First-principles data

V3Cr5 (No. 229), neutral vanadium-on-Cr antisite (next to 2 Cr and 6 V), 32-atom supercell, Cr-rich conditions | hybrid DFT (HSE06) (remark: doubtful: it includes the strain energy of another functional's geometry) | defect formation enthalpy ΔHf: -2.38 eV
BaLa2Mn2O7 (No. 139), neutral Mn monovacancy (V_Mn), relative to the pure elements, supercell of 24 atoms | r²SCAN+rVV10 | defect formation enthalpy ΔHf: 4.62 eV
Li2AgMnCl6 (No. 1), neutral Cl interstitial (Cl_i), relative to the pure elements, supercell of 30 atoms | PET-OMat-S (machine-learned potential) | defect formation enthalpy ΔHf: 0.88 eV
HfMoSb4 (No. 8), neutral Mo-on-Hf antisite (Mo_Hf), relative to the pure elements, supercell of 48 atoms | optB88-vdW (remark: doubtful: it includes the strain energy of another functional's geometry) | defect formation enthalpy ΔHf: 1.68 eV
Ga6N2P3As (P3m1), neutral P-on-N antisite (site 1 of 2), 36-atom cell, from the pure elements | SevenNet-l3i5 (machine-learned potential) | defect formation enthalpy ΔHf: -0.67 eV
Ca8As5S (No. 82), neutral As monovacancy (V_As) (site 2 of 2), relative to the pure elements, supercell of 28 atoms | DFT (LDA) (remark: doubtful: it includes the strain energy of another functional's geometry) | defect formation enthalpy ΔHf: 1.66 eV
Mg3MnN3 (Cmcm), neutral N vacancy (5-fold site), 28-atom cell, from the pure elements | MACE-MPA-0 (machine-learned potential) | defect formation enthalpy ΔHf: 1.97 eV
Rh3Ge2 (P-3m1), neutral Rh vacancy (12-fold site), 30-atom cell, Ge-rich | DFT (r2SCAN) | defect formation enthalpy ΔHf: 0.64 eV
SrHOI (No. 186), neutral O interstitial (O_i), relative to the pure elements, supercell of 32 atoms | DFT-PBEsol | defect formation enthalpy ΔHf: 0.15 eV
CoCN2 (No. 194), neutral C monovacancy (V_C), relative to the pure elements, supercell of 32 atoms | SevenNet-l3i5 (machine-learned potential) | defect formation enthalpy ΔHf: 0.93 eV
Sn2PtS5Se, neutral Sn monovacancy (V_Sn) (next to 5 S and 1 Se) in a sheet, relative to the pure elements, supercell of 27 atoms | DFT (LDA) (remark: doubtful: it includes the strain energy of another functional's geometry) | defect formation enthalpy ΔHf: 3.90 eV
Zr3TiC2Sn2 (No. 156), neutral Sn-on-Ti antisite (Sn_Ti), relative to the pure elements, supercell of 32 atoms | MACE-MPA-0 (machine-learned potential) | defect formation enthalpy ΔHf: 3.23 eV
ordered In0.5Ga0.5As (No. 115), neutral Ga-on-In antisite (Ga_In), relative to the pure elements, supercell of 32 atoms | DFT (LDA) (remark: doubtful: it includes the strain energy of another functional's geometry) | defect formation enthalpy ΔHf: -0.09 eV
MgYNiCu (No. 216), neutral Ni monovacancy (V_Ni), relative to the pure elements, supercell of 32 atoms | PET-OMat-S (machine-learned potential) | defect formation enthalpy ΔHf: 0.54 eV
Ta2PdC (No. 166), neutral N interstitial defect (N_i), relative to the pure elements, supercell of 28 atoms | DFT (r2SCAN) | defect formation enthalpy ΔHf: -0.20 eV
NbSn2S6, neutral S-on-Sn antisite (S_Sn) in a sheet, relative to the pure elements, supercell of 27 atoms | optB88-vdW (remark: doubtful: it includes the strain energy of another functional's geometry) | defect formation enthalpy ΔHf: 1.68 eV